Simulation summary

formula & symmetry & case & method & result \\
\hline
WTiSe2Te2 & P-6m2 & +1.5% biaxial strain in the (0001) plane & rev-vdW-DF2 & lattice constant a 3.574 Å; lattice constant c 13.08 Å; density 7.402 g/cm³; mean distance to the nearest neighbour 2.674 Å; shortest distance from Ti to its first shell of neighbours 2.601 Å; longest distance from Ti to its first shell of neighbours 2.601 Å \\
CuGaSiO4 & C2/m & - & r2SCAN meta-GGA & lattice constant a 10.20 Å; lattice constant b 5.607 Å; lattice constant c 4.984 Å; density 5.249 g/cm³; mean distance to the nearest neighbour 1.764 Å; β of the conventional cell 90.22 ° \\
TiTa2Nb3N6 & P3m1 & +0.8% biaxial strain in the (0001) plane & r2SCAN meta-GGA & lattice constant a 2.965 Å; lattice constant c 17.05 Å; density 9.882 g/cm³; mean distance to the nearest neighbour 2.218 Å; shortest distance from Ta to its first shell of neighbours 2.205 Å; longest distance from Ta to its first shell of neighbours 2.237 Å \\
ZrWC2 & Pmm2 & -1% uniaxial strain along [001] & r2SCAN meta-GGA & lattice constant a 2.874 Å; lattice constant b 3.081 Å; lattice constant c 5.339 Å; density 10.51 g/cm³; mean distance to the nearest neighbour 2.220 Å; shortest distance from Zr to its first shell of neighbours 2.332 Å \\
CdNi3O4 & Pm-3m & - & GGA-PBEsol & lattice constant a 4.295 Å; density 7.386 g/cm³; mean distance to the nearest neighbour 2.148 Å; shortest distance from Ni to its first shell of neighbours 2.148 Å; longest distance from Ni to its first shell of neighbours 2.148 Å \\
triniobium octabromide (Nb3Br8) & - & two-dimensional (2D) nanosheet & DFT-LDA & lattice constant a 6.939 Å; mean distance to the nearest neighbour 2.582 Å; height between the outermost atoms 3.676 Å \\
W2MoO9 & Cmmm & +1.6% biaxial strain in the (100) plane & GGA-PBE & lattice constant a 7.425 Å; lattice constant b 13.10 Å; lattice constant c 3.891 Å; density 5.334 g/cm³; mean distance to the nearest neighbour 1.928 Å; shortest distance from W to its first shell of neighbours 1.914 Å \\
AlB3N4 & P-6m2 & at 1.5 GPa & PBE+D3(BJ) & lattice constant a 2.705 Å; density 2.353 g/cm³; mean distance to the nearest neighbour 1.562 Å; shortest distance from Al to its first shell of neighbours 1.562 Å; longest distance from Al to its first shell of neighbours 1.562 Å \\
PtMo3Te8 & Pmm2 & - & rVV10 & lattice constant a 3.611 Å; lattice constant b 14.13 Å; lattice constant c 6.324 Å; density 7.739 g/cm³; mean distance to the nearest neighbour 2.768 Å; shortest distance from Mo to its first shell of neighbours 2.758 Å \\
CdZn2S3 & P3m1 & - & GGA-PBE & lattice constant a 3.952 Å; lattice constant c 9.785 Å; density 4.258 g/cm³; mean distance to the nearest neighbour 2.385 Å; shortest distance from S to its first shell of neighbours 2.345 Å; longest distance from S to its first shell of neighbours 2.553 Å \\
Hf2TaGeO8 & Pmm2 & at 3 GPa & GGA-PBEsol & lattice constant a 3.501 Å; lattice constant b 3.501 Å; lattice constant c 10.27 Å; density 9.739 g/cm³; mean distance to the nearest neighbour 2.002 Å; shortest distance from O to its first shell of neighbours 1.937 Å \\
WCrRuB2 & Pnnm & - & GGA-PBE & lattice constant a 7.370 Å; lattice constant b 9.454 Å; lattice constant c 2.986 Å \\
Cd3Zn3S5Se & P3m1 & +2% uniaxial strain along [11-20] & GGA-PBEsol & lattice constant a 3.970 Å; lattice constant c 19.60 Å; density 4.728 g/cm³; mean distance to the nearest neighbour 2.382 Å; shortest distance from Zn to its first shell of neighbours 2.307 Å; longest distance from Zn to its first shell of neighbours 2.452 Å \\
Mg3SSeTe & P3m1 & -1% uniaxial strain along [11-20] & GGA-PBE & lattice constant a 4.280 Å; lattice constant c 10.57 Å; density 3.107 g/cm³; mean distance to the nearest neighbour 2.565 Å; shortest distance from Te to its first shell of neighbours 2.728 Å; longest distance from Te to its first shell of neighbours 2.804 Å \\
Ga3Al3As5Sb & Cm & +1% biaxial strain in the (001) plane & r2SCAN meta-GGA & lattice constant a 21.35 Å; lattice constant b 4.113 Å; lattice constant c 7.026 Å; density 4.497 g/cm³; mean distance to the nearest neighbour 2.477 Å; shortest distance from Sb to its first shell of neighbours 2.596 Å \\
Hf3CrC2N2 & P4mm & - & GGA-PBE & lattice constant a 3.218 Å; lattice constant c 8.975 Å; density 11.42 g/cm³; mean distance to the nearest neighbour 2.168 Å; shortest distance from C to its first shell of neighbours 2.096 Å; longest distance from C to its first shell of neighbours 2.408 Å \\